Computed values

Q: What does LAK on r²SCAN geometries give for an In atom (bonded to 6 O at 2.07 to 2.42 Å) in In-Ga-O in the amorphous phase (In:Ga at. ratio 1:5) (pristine structure from quench run 6) (remark: such values missed their lab check, which had only other elements; a learned potential made the glass)?
A: The ¹¹⁵In quadrupole coupling C_Q (eQV_zz/h) is 268 MHz.

Task: estimate the DFT (PBEsol) result for the band of the antisymmetric N-C stretch of CH3 bonded to N (mixed with the rock of CH3 bonded to N; the higher in wavenumber of 2 such; one mode per cell) at the reacting site before the step NMe2* + H* → HNMe2 (earlier: HNMe2 dissociates at a bond to H) on bare (111)-oriented Rh (cell area 1.0 nm²).
Answer: mean internuclear distance r of the bonds taking part in the stretch 1.460 angstrom

Task: estimate the rev-vdW-DF2 result for the reaction CH3OH* → CH3O* + H* on Al-terminated D023-ZrAl3(110) (remark: not checked against measurements).
Answer: surface reaction energy ΔE, each adsorbate in its own cell -1.32 eV

Task: estimate the r²SCAN + T-matrix and Boltzmann transport result for the Fe interstitial in zinc-blende Ge0.5Si0.5 (modeled as ordered, net defect charge +1 e, N↑ − N↓ = 3, scattering by free carriers omitted) (remark: this method missed its lab check on dopants that give free carriers; leaves out scattering by the defect's spin or reorientation; rough, as its electronic state depends on the k-points; the real, disordered material conducts heat much less well).
Answer: lattice thermal conductivity κ_L (300 K, 1e17 defects/cm³) 127 W/(m K), k_L (300 K, defect conc. 1e18 cm⁻³) 124 W/(m K), phonon thermal conductivity at 300 K and a defect density of 1 × 10¹⁹ cm⁻³ 102 W/(m K), κ_latt(300 K) at a defect concentration of 1×10²⁰ cm⁻³ 55.3 W/(m K) and phononic thermal conductivity at 300 K with 1 × 10²¹ defects per cubic centimetre 21.8 W/(m K)